HSE06-D3//r2SCAN+rVV10 gives SiHCl3 on a-Al2O3 with 7.2 F per nm² (coverage 0.90 per nm², reacted: split into SiHCl2 (on O) and Cl (on Al), 1 Si-Cl bond opened) (remark: not checked against measurements; one small patch, and a learned potential made the glass; the surface is metastable, as it has a lower form; other products may be lower) a reactive adsorption energy from the gas (negative if exothermic) of -1.44 eV.
HSE06 on r2SCAN geometries gives a Ga atom (bonded to 4 O at 1.84 to 1.86 Å) in amorphous 3:2:1 indium-gallium-zinc oxide (defect-free, melt-quenched sample 4) (remark: such values missed their lab check; a learned potential made the glass) a quadrupole coupling C_Q of ⁷¹Ga of -11.2 MHz.
harmonic transition-state theory on r2SCAN+rVV10//rev-vdW-DF2 gives the reaction HF* → F* + H* on Si-terminated IrSi(011) (axes b < a < c) precovered with 10.2 F per nm² (in-plane cell area 1.57 nm²) (remark: the same calculation in rev-vdW-DF2 missed its lab check on clean surfaces' barriers; the surface itself rearranges; the layer rearranges into a lower form than its reference; an adsorbed state may be short-lived; the layer has a lower arrangement that the search missed; counts from the reactant's rearranged layer; the search may have missed a lower arrangement of the layer; may include a further rebuilding of the surface) a log10 of the forward rate constant in s⁻¹ (200 °C) of 5.5, a log10 of the forward rate constant in s⁻¹ (300 °C) of 6.7 and a log10 of the forward rate constant in s⁻¹ (400 °C) of 7.5.
r2SCAN+rVV10 predicts that Ge/Ce co-doped tetragonal Hf0.5Zr0.5O2 (P42/nmc) with 6.25% Ge and 6.25% Ce on the cation sites (fully relaxed Hf14Zr14Ge2Ce2O64 supercell, one special quasi-random structure) (remark: this method missed its lab check) has an energy relative to the polar Pca21 phase of -36.2 meV per formula unit.
r2SCAN predicts that interstitial Rh in amorphous Zn2SiO4 (charge: 0, configurational average over supercells) (remark: not checked against measurements; a learned potential made the glass; a lower path may be missing; the glass settles at the lowest site, which raises the barrier) has a barrier to migrate 10 Å from its lowest site of 2.09 eV.
r2SCAN with half a core hole predicts that an O atom (neighbours In at 2.10 Å (which has 5 O), In at 2.12 Å (4 O), Zn at 2.18 Å (4 O), In at 2.27 Å (5 O); 2.89 Å from the defect) at an O vacancy (charge 0; the missing O was bonded to 3 In and 1 Zn; nearest metals In at 1.2 Å, In at 2.2 Å, In at 2.4 Å, Zn at 2.6 Å and In at 3.6 Å) in a-InZnO (In:Zn = 2:1) (broadened by 1 eV, energy scale aligned to the experimental peak of ZnO) (remark: not checked against measurements; a learned potential made the glass; it may ionize in a larger cell) has a peak cross-section of the O K-edge absorption (1st of 4 peaks) of 1.14 Mb, a peak cross-section of the O K-edge absorption (2nd of 4 peaks) of 1.01 Mb, a peak cross-section of the O K-edge absorption (3rd of 4 peaks) of 0.84 Mb and a peak cross-section of the O K-edge absorption (4th of 4 peaks) of 0.39 Mb.
PBEsol gives antipolar orthorhombic HfO2 (space group Pbca) with an anion-site C fraction of 1.56% and a compensating O-site vacancy fraction of 1.56% (unstrained Hf32CO62 supercell) (remark: not checked against measurements) an energy relative to the polar Pca21 phase of -14.2 meV per formula unit.
HSE06 on r2SCAN+rVV10 geometries predicts that antipolar Pbca HfO2 with a cation-site Ca fraction of 3.12% and O-site vacancy fractions of 1.56% compensating plus 3.12% uncompensated (fully relaxed Hf31CaO61 supercell, one special quasi-random structure) (remark: not checked against measurements) has a highest filled level relative to the polar Pca21 phase's (aligned at the anions) of -0.16 eV and a lowest empty level relative to the polar Pca21 phase's (aligned at the anions) of 0.00 eV.
r2SCAN-D4//ωB97X-D3(BJ) gives the gas-phase formation of RuCl2F3 and HF from RuClF4 and HCl by protonolysis (remark: the same calculation in ωB97M-V missed its lab check on activation energies; the saddle lies below the separated products) an activation enthalpy at 298 K (from separated reactants, quartet path) of -50.4 kJ/mol.
r2SCAN predicts that boron occupying interstitial sites at the (111) twin boundary of MnP-structured NiSi (solute coverage of 0.88 nm⁻²) has a shortest B-Ni distance of 2.00 Å, a shortest B-Si distance of 2.11 Å and an expansion normal to the boundary, relative to the clean one of 0.05 Å.
RPBE//r2SCAN+rVV10 gives the reaction 1/2 S2(g) → S(surface) on initially bare Cu(100), after adsorbing 15.8 S per nm² (1.01 nm² cell) (remark: r2SCAN+rVV10 missed its lab check; a rebuilt layer, which a real surface needn't reach) a mean reaction energy (from zero up to this coverage) of -1.07 eV and a mean reaction energy (from 11.8 per nm² up to this coverage) of -0.51 eV.
r2SCAN predicts that an extra Li atom in amorphous Ni50Zr50 (relaxed from the largest voids, mean over sites) (remark: not checked against measurements; a learned potential made the glass) has a solution energy (against bulk Li) of 0.72 eV.
r2SCAN+rVV10 gives the ligand transfer F* + Al(C2H5)3 → C2H5* + AlF(C2H5)2, which hands C2H5 to a top Sc atom (originally bonded to 5 F) on ScF3(100), fivefold site (surface area of 1.62 nm² per cell) (remark: the product has a lower form) a length of the new C-Sc bond in the product of 2.27 Å.
HSE06 gives N on O's site next to N on O's site in MgO (Fm-3m) (charge +2, spin 1, about D2h symmetry) a net spin on all the Mg atoms of 0.19 electrons, a net spin on all the N atoms of 1.69 electrons and a net spin on all the O atoms of 0.12 electrons.
PBEsol on r2SCAN+rVV10 geometries predicts that an unsupported 5-cation-layer HfO2 (111) slab cleaved from the centrosymmetric orthorhombic Pbcn phase (4.9 × 5.7 × 5.2 Å cell setting, -1.5% equibiaxial strain, adsorbate-free) (remark: not checked against measurements; it may have no barrier to the lower form; only metastable) has a surface energy (mean of both faces, relative to the equally strained crystal) of 1.43 J/m², an energy relative to the bulk monoclinic (P21/c) phase without strain of 567.1 meV per cation and a magnitude of the difference between its faces' vacuum levels of 0.14 eV.
DD-r2SCAN gives the H interstitial in cubic scandia (total magnetization (μB): 1 for q = 0, 0 for q = -1) (remark: one charge is never the lowest (negative U)) a transition level above valence band (0/-1) of 2.75 eV and a transition level below conduction band (0/-1) of 3.96 eV.